Calculations on substitutional tin on the hafnium site adjacent to substitutional fluorine on the oxygen site in monoclinic HfO2 (P21/c) (charge 0, spin 1/2, on the O site with 3 Hf at a mean 2.08 Å, about C1 symmetry, nucleus: O with 3 Hf at 2.13 to 2.21 Å and 1 Sn at 2.21 Å, 2.21 Å from the atom with the most spin) with r2SCAN on HSE06 geometries (remark: this charge is never the stable one; in a test radical the isotropic part was over 25% off the all-electron value) yield an isotropic ¹⁷O hyperfine coupling a of -94.7 MHz and an axial ¹⁷O hyperfine coupling b (A∥ = a + 2b) of -12.7 MHz.

With DD-PBE0 on HSE06 geometries, we obtain for F on O's site next to Sc on Zr's site in monoclinic ZrO2 (P21/c) (charge +1, spin 1/2, on the O site with 3 Zr at a mean 2.09 Å, about C1 symmetry, nucleus: O with 3 Zr at 2.06 to 2.15 Å, 2.72 Å from the atom with the most spin) an isotropic ¹⁷O hyperfine coupling a of -4.70 MHz, an axial ¹⁷O hyperfine coupling b (A∥ = a + 2b) of -7.66 MHz, a quadrupole coupling eQVzz/h of ¹⁷O of 0.78 MHz and a net spin on the atom (in its Voronoi cell) of 0.043 electrons.

Calculations on substitutional yttrium on the aluminum site adjacent to substitutional yttrium on the aluminum site in sapphire (Al2O3) (charge +2, spin 1, about C1 symmetry, nucleus: O with 3 Al at 1.85 to 1.90 Å and 1 Y at 2.15 Å, 2.28 Å from the atom with the most spin) with DD-PBE0 on HSE06 geometries yield an isotropic ¹⁷O hyperfine coupling a of -17.1 MHz, an axial ¹⁷O hyperfine coupling b (A∥ = a + 2b) of -12.3 MHz, a quadrupole coupling eQVzz/h of ¹⁷O of -2.02 MHz and a net spin on the atom (in its Voronoi cell) of 0.138 electrons.

With DD-PBE0 on HSE06 geometries, we obtain for substitutional iron on the gallium site adjacent to substitutional beryllium on the gallium site in beta-Ga2O3 (charge -1, spin 5/2, on the Ga site with 4 O at a mean 1.84 Å and the Ga site with 6 O at a mean 2.00 Å, about C1 symmetry, nucleus: O with 2 Ga at 1.83 Å and 1 Fe at 1.97 Å, 1.97 Å from the atom with the most spin) an isotropic ¹⁷O hyperfine coupling a of -15.9 MHz, an axial ¹⁷O hyperfine coupling b (A∥ = a + 2b) of -2.09 MHz, a quadrupole coupling eQVzz/h of ¹⁷O of 5.99 MHz and a net spin on the atom (in its Voronoi cell) of 0.100 electrons.

Calculations on interstitial oxygen adjacent to substitutional hafnium on the silicon site in α-quartz SiO2 (charge +2, spin 1, about C1 symmetry, nucleus: O with 2 Si at 1.57 to 1.64 Å, 3.14 Å from the atom with the most spin) with DD-PBE0 on HSE06 geometries yield an isotropic ¹⁷O hyperfine coupling a of -2.20 MHz, an axial ¹⁷O hyperfine coupling b (A∥ = a + 2b) of -0.88 MHz, a quadrupole coupling eQVzz/h of ¹⁷O of -5.43 MHz and a net spin on the atom (in its Voronoi cell) of 0.006 electrons.

Calculations on a vacancy of Si in HfSiO4 (I41/amd) (charge +2, spin 2, about Cs symmetry, nucleus: O with 1 Si at 1.63 Å and 2 Hf at 2.13 to 2.32 Å, 2.2 Å from the atom with the most spin) with hybrid DFT (HSE06) (remark: a lower, rearranged state exists; the state is in doubt) yield an isotropic ¹⁷O hyperfine coupling a of -20.4 MHz, an axial ¹⁷O hyperfine coupling b (A∥ = a + 2b) of -4.30 MHz, a net spin on the atom (in its Voronoi cell) of 0.103 electrons, a net s spin on the atom (in its PAW sphere) of 0.010 electrons and a net p spin on the atom (in its PAW sphere) of 0.087 electrons.

With DD-PBE0 on HSE06 geometries, we obtain for substitutional zinc on the hafnium site in HfZrO4 (Pc) (polar orthorhombic phase, Hf and Zr in alternate (001) planes, charge -1, spin 1/2, about C1 symmetry, nucleus: O with 1 Zn at 2.09 Å, 1 Hf at 2.26 Å and 1 Zr at 2.28 Å, with the most spin) (remark: this charge is never the stable one) an isotropic ¹⁷O hyperfine coupling a of -45.0 MHz, an axial ¹⁷O hyperfine coupling b (A∥ = a + 2b) of -123 MHz, a quadrupole coupling eQVzz/h of ¹⁷O of -13.7 MHz and a net spin on the atom (in its Voronoi cell) of 0.828 electrons.

Calculations on Li on Mg's site next to Ti on Mg's site in MgO (Fm-3m) (charge 0, spin 1/2, about Cs symmetry, nucleus: O with 1 Ti at 2.07 Å and 5 Mg at 2.12 to 2.20 Å, 2.07 Å from the atom with the most spin) with DD-PBE0 on HSE06 geometries yield an isotropic ¹⁷O hyperfine coupling a of 1.86 MHz, an axial ¹⁷O hyperfine coupling b (A∥ = a + 2b) of -0.27 MHz, a quadrupole coupling eQVzz/h of ¹⁷O of -0.42 MHz and a net spin on the atom (in its Voronoi cell) of -0.004 electrons.

Calculations on substitutional yttrium on the titanium site adjacent to substitutional aluminum on the titanium site in anatase (TiO2) (charge -1, spin 1/2, about Cs symmetry, nucleus: O with 1 Al at 1.89 Å and 2 Ti at 1.89 to 1.99 Å, 2.64 Å from the atom with the most spin, mean of 2 alike) with hybrid DFT (HSE06) (remark: this charge is never the stable one) yield an isotropic ¹⁷O hyperfine coupling a of -9.08 MHz, an axial ¹⁷O hyperfine coupling b (A∥ = a + 2b) of -5.61 MHz, a quadrupole coupling eQVzz/h of ¹⁷O of -1.12 MHz, a field-gradient asymmetry η of 0.55, a net spin on the atom (in its Voronoi cell) of 0.031 electrons and a net s spin on the atom (in its PAW sphere) of 0.001 electrons.